Simulation summary

3C-silicon carbide (space group F-43m), carbon-site fluorine, in the q = +3 charge state by HSE06 (remark: rough, as a distortion around the defect is nearly unstable) -> bond-stretching force constant k between F and its nearest Si neighbor -1.8 eV/Å², radial force constant k_r between F and each of the 2nd to 4th closest neighbouring Si atoms -2.9 eV/Å²
gaseous ZnClBr⁺, doublet, cation of: bromochlorozinc by ωB97X-D3(BJ) -> zero-point vibrational energy (ZPVE) 0.051 eV
amorphous In-Ga oxide (In:Ga = 1:5), O atom (bonded to 2 In and 2 Ga; 3.91 Å from the defect) at interstitial H (charge -1; as H on metal; nearest metals Ga at 1.5 Å, Ga at 2.5 Å, In at 2.5 Å, Ga at 3.0 Å and Ga at 3.2 Å) by LAK on r2SCAN geometries (remark: such values missed their lab check; a learned potential made the glass; usually not the lowest form at this charge; includes a lasting rearrangement of the glass; the sign means little, as η is near 1) -> C_Q(¹⁷O) 3.28 MHz
cubic boron nitride, arsenic interstitial by r2SCAN (remark: the guest may have taken a host atom's site) -> shortest As–N bond length, q = +3 1.77 Å, shortest As–N bond length, q = +1 1.78 Å, shortest As–B bond length, q = 0 1.83 Å, shortest As–B bond length, q = -1 1.83 Å